Computed values

compound & space group & method & result \\
\hline
Fe1 Ni1 Zn2 & #123 & DFT (r2SCAN) & E_form -0.11 eV/atom \\
Co1 Ni1 Te4 & #14 & DFT (PBEsol) & N(E) within ~0.4 eV of E_F 0.616 states/eV per atom; alloy formation enthalpy from the Pa-3 parent compounds NiTe2 and CoTe2 -2.156 meV per atom \\